1. indium zinc oxide (amorphous, 2 In per 1 Zn), O atom (bonded to 3 In and 1 Zn; 2.84 Å from the defect) at an O vacancy holding one H (charge +1; as H on metal; the missing O was bonded to 2 In and 1 Zn; nearest metals Zn at 1.8 Å, In at 2.1 Å, In at 2.6 Å, In at 3.7 Å and Zn at 3.8 Å): HSE06 on r²SCAN geometries (remark: such values missed their lab check; a learned potential made the glass; includes a lasting rearrangement of the glass) quadrupole coupling C_Q of ¹⁷O 1.96 MHz
2. aqueous conversion of [V(C6H5O7)(H2O)3] (octahedral, triplet, ligand bound by 1 alcohol O and 2 carboxyl O, protonated at carboxyl O) to [V(C6H5O7)(H2O)4] (capped trigonal prismatic, triplet, ligand bound by 1 alcohol O and 2 carboxyl O, protonated at carboxyl O), balanced by liquid water; ligand, in any protonation state: citrate: r²SCAN-D4/SMD//B3LYP-D4 with no outer waters (remark: not checked against measurements) standard Gibbs energy change at 25 °C 28.8 kJ/mol
3. the aqueous conversion of [Ce(C2O4)2(H2O)5] (capped square antiprismatic, singlet, ligand bound by 4 carboxyl O) to [Ce(C2O4)2(H2O)4] (square antiprismatic, singlet, ligand bound by 4 carboxyl O), balanced by liquid water; ligand, in any protonation state: oxalate: PBE0-D3(BJ)/SMD//B3LYP-D4 with no outer waters (remark: not checked against measurements) standard Gibbs energy change at 25 °C -11.0 kJ/mol
4. fluorinated rutile SnO$_2$(110) surface (4.7 terminal F/nm², 4.7 bridging F/nm²), Cl atom (in Cl2MoO2; bonded to Mo; one of 2 alike) of reacted MoO2Cl2 (turned into Cl2FMoO2 (with F from the slab, on F and Sn)), coverage 0.78 per nm²: r²SCAN ΔSCF on r²SCAN+rVV10 geometries (remark: not checked against measurements; other products may be lower) core-level Cl 2p3/2 binding-energy shift (relative to Cl bonded to Mo in gaseous MoO2Cl2) -1.90 eV, initial-state part of the Cl 2p3/2 shift (relative to Cl bonded to Mo in gaseous MoO2Cl2) -0.59 eV, final-state (screening) part of the Cl 2p3/2 shift (relative to Cl bonded to Mo in gaseous MoO2Cl2) -1.31 eV
5. LaCl3(10-10), reaction LaH2* + Cl* → La vacancy + LaH2Cl(g) at a top La atom (originally bonded to 8 Cl), 1.96 nm² cell: rev-vdW-DF2//r²SCAN+rVV10 (remark: not checked against measurements) desorption energy of the etch product 4.92 eV
6. m-HfO$_2$, silicon-copper pair (Si$_\text{Hf}$–Cu$_\text{i}$), charge 0, spin 1/2, about C1 symmetry, nucleus: O with 1 Si at 1.64 Å and 2 Hf at 2.10 to 2.17 Å, 3.36 Å from the atom with the most spin: DFT-HSE06 principal ¹⁷O hyperfine value (smallest in size) -26.2 MHz, principal ¹⁷O hyperfine value (middle in size) -26.9 MHz, principal ¹⁷O hyperfine value (largest in size) -45.4 MHz, core-polarization part of the isotropic ¹⁷O hyperfine coupling 4.43 MHz
7. In$_2$O$_3$ in the amorphous state, O atom (bonded to 4 In; 2.62 Å from the defect) at an O vacancy holding one H (charge +1; as H on metal; the missing O was bonded to 4 In; nearest metals In at 2.2 Å, In at 2.3 Å, In at 2.3 Å, In at 2.6 Å and In at 3.9 Å): LAK on r²SCAN geometries (remark: such values missed their lab check; a learned potential made the glass) quadrupole coupling C_Q of ¹⁷O -2.35 MHz
8. Ge3≡Ge• center with its central Ge replaced by P near the interface between GeO$_2$ and Ge(001), 1.4 Å into the Ge from interface 2: DFT-r2SCAN (remark: one site in one model; not checked against measurements) passivation reaction energy (negative if exothermic) exchanging atoms with black P and Ge (Fermi level at mid-gap of Ge) -0.32 eV
9. clean (0001) face of Al$_2$O$_3$ in the alpha phase, surface Al atom (bonded to 5 O; 1.5 Å below the adsorbate-free surface's top heavy atom) beside intact adsorbed dicobalt hexacarbonyl tert-butylacetylene, coverage 0.73 per nm²: PBEsol ΔSCF on r²SCAN+rVV10 geometries (remark: its lab check passed, but had no case like this; a bond of the surface opens) core-level Al 2p3/2 binding-energy shift (relative to the substrate's own line) 0.09 eV
10. Cl-adsorbed In$_{0.5}$Ga$_{0.5}$As(110) (θ = 8.2 Cl/nm², initially adsorbate-free surface), removal of one surface atom as InCl(g), 1.46 nm² cell: rev-vdW-DF2//r²SCAN+rVV10 (remark: not checked against measurements; a rebuilt layer, which a real surface needn't reach; an upper bound; the alloy is an ordered stand-in) removal energy (at the easiest site found, with any ligands taken from the surface) 1.09 eV
11. H_i near the Si$_3$N$_4$/Al$_{0.25}$Ga$_{0.75}$N interface, both polar faces of Al$_{0.25}$Ga$_{0.75}$N, 0.1 Å into the amorphous Si3N4 from interface 2, the N face, (000-1), of Al0.25Ga0.75N against Si3N4, bonded to 1 N at charge +1, bonded to 1 Si at charge -1: DFT-r2SCAN (remark: one site in one model; the same calculation in HSE06 missed its lab check) transition level above valence band of Al0.25Ga0.75N (+1/-1) 2.59 eV
12. AlN in the flat-layer P6_3/mmc-type hexagonal structure (planarity imposed), with Mg on 16.7% and Ti on 16.7% of cation sites, clamped to the wurtzite phase's (0001) plane at +2% biaxial strain, one quasi-random Al32Mg8Ti8N48 cell: r²SCAN+rVV10 effective coordination number of N 4.1, mean bond length of N 1.917 Å
13. F on O's site in amorphous InGaZnO4 of low density (5.24 g/cm³), charge +1, as a fluoride ion, with F bonded to Ga at 1.92 Å, Zn at 2.13 Å, Zn at 2.21 Å: DFT-r2SCAN (remark: a learned potential made the glass) highest harmonic wavenumber of the defect's atoms, with the host held 408 cm-1, Bader charge of that F -0.79 e
14. single-layer h-BN (no substrate) with Bi_B next to V_N: r²SCAN+rVV10 (remark: depends on the cell's size; a lower bound, as the guest's own compounds aren't counted; not checked against measurements) formation energy when neutral (B-rich, with Bi from solid Bi) 6.97 eV, formation energy when neutral (N-rich, with Bi from solid Bi) 6.97 eV
15. amorphous Mo36Si24N40, melt-quenched: DFT-PBEsol (remark: a learned potential made the glass) typical distance from Si to the nearest Si 2.64 Å, typical distance from Si to the nearest Mo 2.52 Å, typical distance from Si to the nearest N 1.75 Å, typical distance from Mo to the nearest Mo 2.68 Å, typical distance from Mo to the nearest N 2.03 Å, typical distance from N to the nearest N 2.64 Å
16. gaseous GeMe2(NH2)2, name: diaminodimethylgermane: binary-encounter-Bethe (BEB) theory on G0W0 levels//ωB97X-D3(BJ) (remark: not checked against measurements) total electron-impact ionization cross section at 70 eV 15.7 Å², total electron-impact ionization cross section at 100 eV 15.2 Å², total electron-impact ionization cross section at 200 eV 11.9 Å², total electron-impact ionization cross section at 500 eV 6.89 Å², total electron-impact ionization cross section at 1000 eV 4.15 Å²